PdHF6 (space group C2/m)
functional: r²SCAN-L
N(E) within ~0.4 eV of EF: 0.705 states/eV per atom

L12 Co3V
functional: HISS
N(E) within ~0.4 eV of EF: 0.321 states/eV per atom

SrZn4Ge3 (space group P4/mmm)
functional: BEEF-vdW
N(E) within ~0.4 eV of EF: 0.223 states/eV per atom

barium tin germanide (BaSn2Ge2) (space group I4/mmm), neutral C_i center, 25-site supercell
functional: BEEF-vdW
remark: doubtful
N(E) within ~0.4 eV of EF: 0.389 states/eV per atom

Y4CTe2 (space group P-1), B substituting for C, 1 in 5
functional: DFT-PBEsol
N(E) within ~0.4 eV of EF: 0.711 states/eV per atom

MgLaCuZn (space group F-43m), neutral Zn-on-Mg antisite, 32-atom cell
functional: DFT (LDA)
N(E) within ~0.4 eV of EF: 0.564 states/eV per atom

vanadium selenide (V2Se3) (space group C2/m)
functional: DFT (LDA)
N(E) within ~0.4 eV of EF: 0.542 states/eV per atom

monoclinic cerium orthoniobate
functional: DFT-r2SCAN
N(E) within ~0.4 eV of EF: 0.187 states/eV per atom
spin polarization around the Fermi energy: 86.00 %
largest local magnetic moment (spin contribution): 0.935 Bohr magnetons

Ba-Zn-Bi compound BaZn2Bi2 (space group I4/mmm), neutral Ba_i center, 25-site supercell
functional: r²SCAN+SOC
N(E) within ~0.4 eV of EF: 0.317 states/eV per atom

Zr-Rh-Ni-In compound ZrRhNiIn (space group F-43m)
functional: optB86b-vdW
N(E) within ~0.4 eV of EF: 0.795 states/eV per atom

ThSi2-type yttrium disilicide, As_Si center, substitution level 1/20
functional: optB88-vdW
N(E) within ~0.4 eV of EF: 0.436 states/eV per atom

Sr-Mg-Ag-Al compound SrMgAgAl2 (space group Imm2)
functional: r²SCAN+D3(BJ)
N(E) within ~0.4 eV of EF: 0.452 states/eV per atom

Sc-Zr-Pd compound ScZrPd6 (space group P4/mmm), Hf_Zr center, substitution level 1/4
functional: DFT-PBEsol
remark: doubtful
N(E) within ~0.4 eV of EF: 0.378 states/eV per atom

RbBi2 (space group Fd-3m), K substituting for Rb, 25% K
functional: DFT-PBEsol
remark: doubtful: the k-mesh, or the interpolation on it, may be too coarse
N(E) within ~0.4 eV of EF: 0.543 states/eV per atom

Sr2Pt3InGe4 (space group P-4m2), neutral Pt vacancy (5-fold site), 30-atom cell
functional: SCAN+rVV10
N(E) within ~0.4 eV of EF: 0.406 states/eV per atom

hexagonal dipalladium silicide
functional: optB88-vdW
N(E) within ~0.4 eV of EF: 0.229 states/eV per atom

barium niobium oxide (BaNb7O9) (space group P4/mmm), Cd_Nb center (site 3 of 3), 7.14% Cd doping
functional: r²SCAN+SOC
N(E) within ~0.4 eV of EF: 0.275 states/eV per atom

Ba-Ag-In compound Ba2Ag3In6 (space group P31m), neutral In_Ba center, 33-site supercell
functional: HISS
N(E) within ~0.4 eV of EF: 0.402 states/eV per atom

scandium zirconium oxide (Sc3ZrO6) (space group P2_1/m)
functional: TM
N(E) within ~0.4 eV of EF: 0.105 states/eV per atom

WAl12 (space group Im-3), Hg substituting for Al, 1 in 24
functional: r²SCAN+SOC
N(E) within ~0.4 eV of EF: 0.355 states/eV per atom

Zr-Ir-Co-Zn compound ZrIrCoZn (space group F-43m), Pt_Ir center, substitution level 1/8
functional: DFT-PBEsol
N(E) within ~0.4 eV of EF: 0.456 states/eV per atom
spin polarization around the Fermi energy: 1.33 %
largest local magnetic moment (spin contribution): 0.397 Bohr magnetons

AlAs3In5N3 (space group P31m)
functional: DFT-HSE06
N(E) within ~0.4 eV of EF: 0.131 states/eV per atom

Nb-V-Mo compound NbV2Mo (space group P4/mmm), neutral Nb_Mo center, 32-site supercell
functional: DFT-r2SCAN
N(E) within ~0.4 eV of EF: 1.276 states/eV per atom

gallium aluminum carbide (GaAl2C) (space group P6_3/mmc)
functional: DFT-r2SCAN
N(E) within ~0.4 eV of EF: 0.218 states/eV per atom

barium niobium nickel arsenide (BaNbNiAs2) (space group I-4m2), neutral Va_As center, 25-site supercell
functional: DFT-HSE06
N(E) within ~0.4 eV of EF: 0.458 states/eV per atom

yttrium gold aluminum silicide (YAu2Al4Si) (space group P4/nmm), Cu_Au center (5-fold site), substitution level 1/8
functional: vdW-DF-cx
N(E) within ~0.4 eV of EF: 0.227 states/eV per atom

γ-MoC (space group P-6m2), Zr substituting for Mo, 1 in 18
functional: HISS
N(E) within ~0.4 eV of EF: 0.194 states/eV per atom

Ag2GeSiSr (space group I4mm), Al_Si center, substitution level 1/5
functional: BEEF-vdW
N(E) within ~0.4 eV of EF: 0.346 states/eV per atom

Co-Al compound Co2Al5 (space group P6_3/mmc)
functional: HSEsol
N(E) within ~0.4 eV of EF: 0.148 states/eV per atom

Sc2Cu3 (space group I4/mmm)
functional: DFT (LDA)
N(E) within ~0.4 eV of EF: 0.632 states/eV per atom

hafnium niobium nitride (HfNbN) (space group P4/nmm)
functional: DFT-PBEsol
N(E) within ~0.4 eV of EF: 0.486 states/eV per atom

indium aluminum arsenide (In3Al2As5) (space group C2/m), neutral In_Al center, 30-site supercell
functional: DFT-HSE06
N(E) within ~0.4 eV of EF: 0.396 states/eV per atom